Simulation summary

## kesterite-type SnZnCu2Se4
r2SCAN meta-GGA results
Cu 3d electron count per atom (filled states): 9.8
mean energy of the filled copper 3d states measured from the valence band edge: -1.92 eV
Zn 3d electron count per atom (filled states): 10
mean energy of the filled zinc 3d states measured from the valence band edge: -7.39 eV
Sn 5s electron count per atom (filled states): 1.3
mean energy of the filled tin 5s states measured from the valence band edge: -8.58 eV

## C13H8F2O (space group C2/c, No. 15)
r2SCAN+rVV10 results
F 2p electron count per atom (filled states): 5.3
mean energy of the filled fluorine 2p states measured from the valence band edge: -5.63 eV

## KH2PO2 (space group C2/c, No. 15)
r2SCAN meta-GGA results
K 3p electron count per atom (filled states): 6.0
mean energy of the filled potassium 3p states measured from the valence band edge: -10.91 eV
H 1s electron count per atom (filled states): 1.1
mean energy of the filled hydrogen 1s states measured from the valence band edge: -3.84 eV
P 3p electron count per atom (filled states): 1.9
mean energy of the filled phosphorus 3p states measured from the valence band edge: -4.75 eV

## ordered AgTa0.5Nb0.5O3 (space group P4/mmm, No. 123)
r2SCAN meta-GGA results
O 2p electron count per atom (filled states): 4.9
mean energy of the filled oxygen 2p states measured from the valence band edge: -2.78 eV

## NpLa3O8 (space group Cmcm, No. 63)
r2SCAN meta-GGA results
La 5d electron count per atom (filled states): 1.1
mean energy of the filled lanthanum 5d states measured from the valence band edge: -2.15 eV
La 4f electron count per atom (filled states): 0.2
mean energy of the filled lanthanum 4f states measured from the valence band edge: -1.26 eV
Np 6d electron count per atom (filled states): 1.7
mean energy of the filled neptunium 6d states measured from the valence band edge: -3.54 eV

## PmLiTe2 (space group R-3m, No. 166)
r2SCAN+rVV10 results
Pm 5d electron count per atom (filled states): 1.9
Te 5s electron count per atom (filled states): 1.7
mean energy of the filled tellurium 5s states measured from the valence band edge: -10.38 eV
Te 5p electron count per atom (filled states): 4.8
mean energy of the filled tellurium 5p states measured from the valence band edge: -1.96 eV

## Fe2Sr2Ge2N (space group C2/m, No. 12)
r2SCAN meta-GGA results
Fe 3d electron count per atom (filled states): 6.6
centroid of the occupied Fe 3d PDOS (EF = 0): -2.98 eV
Ge 4s electron count per atom (filled states): 1.6
centroid of the occupied Ge 4s PDOS (EF = 0): -8.49 eV
Ge 4p electron count per atom (filled states): 3.6
centroid of the occupied Ge 4p PDOS (EF = 0): -2.22 eV

## CdO2H2 (space group P-3m1, No. 164)
r2SCAN+rVV10 results
Cd 4d electron count per atom (filled states): 9.9
mean energy of the filled cadmium 4d states measured from the valence band edge: -5.95 eV
O 2p electron count per atom (filled states): 5.2
mean energy of the filled oxygen 2p states measured from the valence band edge: -2.85 eV
H 1s electron count per atom (filled states): 0.3
mean energy of the filled hydrogen 1s states measured from the valence band edge: -5.61 eV

## AlZn2Cu7La2 (space group P2/m, No. 10)
r2SCAN meta-GGA results
Zn 3d electron count per atom (filled states): 10
centroid of the occupied Zn 3d PDOS (EF = 0): -7.42 eV
Al 3p electron count per atom (filled states): 2.8
centroid of the occupied Al 3p PDOS (EF = 0): -3.03 eV

## ordered CuTe0.5Se0.5 (space group R3m, No. 160)
r2SCAN meta-GGA results
Cu 3d electron count per atom (filled states): 9.6
centroid of the occupied Cu 3d PDOS (EF = 0): -2.70 eV
Te 5s electron count per atom (filled states): 1.8
centroid of the occupied Te 5s PDOS (EF = 0): -11.40 eV
Te 5p electron count per atom (filled states): 4.5
centroid of the occupied Te 5p PDOS (EF = 0): -2.91 eV

## Tl2H2Se (space group C2/m, No. 12)
r2SCAN+rVV10 results
Tl 6s electron count per atom (filled states): 1.8
mean energy of the filled thallium 6s states measured from the valence band edge: -4.83 eV
Tl 6p electron count per atom (filled states): 1.0
H 1s electron count per atom (filled states): 1.0
mean energy of the filled hydrogen 1s states measured from the valence band edge: -6.72 eV
Se 4p electron count per atom (filled states): 4.5

## Ti10Ga3As3 (space group P-62m)
r2SCAN meta-GGA results
As 4s electron count per atom (filled states): 1.5
centroid of the occupied As 4s PDOS (EF = 0): -12.23 eV
As 4p electron count per atom (filled states): 3.8
centroid of the occupied As 4p PDOS (EF = 0): -4.29 eV

## AuNb4Ta4 (space group I4/mmm, No. 139)
r2SCAN meta-GGA results
Ta 5d electron count per atom (filled states): 3.9
centroid of the occupied Ta 5d PDOS (EF = 0): -1.98 eV
Nb 4d electron count per atom (filled states): 4.3
centroid of the occupied Nb 4d PDOS (EF = 0): -1.80 eV
Au 5d electron count per atom (filled states): 9.4
centroid of the occupied Au 5d PDOS (EF = 0): -5.81 eV

## C10H12Nd2O14 (space group P-1, No. 2)
r2SCAN+rVV10 results
Nd 5d electron count per atom (filled states): 1.1
mean energy of the filled neodymium 5d states measured from the valence band edge: -3.70 eV
H 1s electron count per atom (filled states): 0.6
mean energy of the filled hydrogen 1s states measured from the valence band edge: -5.09 eV
C 2p electron count per atom (filled states): 2.3
mean energy of the filled carbon 2p states measured from the valence band edge: -5.00 eV

## FeMnVGe (space group F-43m, No. 216)
r2SCAN meta-GGA results
Ge 4s electron count per atom (filled states): 1.3
centroid of the occupied Ge 4s PDOS (EF = 0): -10.56 eV
Ge 4p electron count per atom (filled states): 3.2
centroid of the occupied Ge 4p PDOS (EF = 0): -4.90 eV

## AlV4GeC2 (space group P-6m2, No. 187)
r2SCAN meta-GGA results
V 3d electron count per atom (filled states): 3.9
centroid of the occupied V 3d PDOS (EF = 0): -2.71 eV
Al 3p electron count per atom (filled states): 2.3
centroid of the occupied Al 3p PDOS (EF = 0): -3.36 eV
Ge 4s electron count per atom (filled states): 1.4
centroid of the occupied Ge 4s PDOS (EF = 0): -9.31 eV